crystal	case	method	ionization energy [eV]
gold(I) chloride	2D form, -1% biaxial strain in its plane	SCAN	5.67
MoS4W	2D form, +1.5% biaxial strain in its plane	HSE06@PBE	6.00